Simulation summary

When a bilayer of α-In2Se3-type In2S3 (fourfold side up) on α-In2Se3-type In2S3 (fourfold side down) sliding from AbBcA BaCcB to AbBcA CbAaC stacking (sites lettered from the bottom, anions in capitals) is calculated with optB86b-vdW (remark: not checked against measurements; a layer's own planes slip at some shifts, so it may keep its form only by symmetry), the lattice constant (fixed at the lone layer's) is 3.882 Å, the change in the electrostatic potential step (vacuum above minus below) is -18.2 mV and the switchable 2D polarization (half the magnitude of the change in the vertical dipole per area) is 0.081 pC/m. When the gas-phase dissociation Ph⁺ → C6H4 (SMILES c1ccccc#1) + H⁺ (parent molecule: phenyl radical) is calculated with ωB97M-V//ωB97X-D3(BJ) (remark: not checked against measurements), the dissociation energy at 0 K is 9.00 eV. When the 180° domain wall on (21-30) in wurtzite Al0.500Sc0.500N (an IDB* with a kink every 2½ cells, whose step moves those kinks, one random arrangement of 216 sites) is calculated with r2SCAN+rVV10, the lattice constant a (of a single domain) is 3.376 Å and the lattice constant c (of a single domain) is 4.856 Å. We ran harmonic transition-state theory on optB88-vdW//rev-vdW-DF2 on the reaction Al(CH3)F2* → AlF2* + CH3* on Rh(211) (remark: the same calculation in rev-vdW-DF2 missed its lab check on barriers) and found that its log10 of the forward rate constant in s⁻¹ (200 °C) is 12.4, its log10 of the forward rate constant in s⁻¹ (300 °C) is 12.4, its log10 of the forward rate constant in s⁻¹ (400 °C) is 12.4, its log10 of the backward rate constant in s⁻¹ (300 °C, per site at unit coverages) is 7.8 and its log10 of the reaction probability per collision from the gas (300 °C) is 0.0.